We ran DFT (r2SCAN) on HfIrCoIn (Imm2) and found that its mean atomic volume is 16 Å³/atom.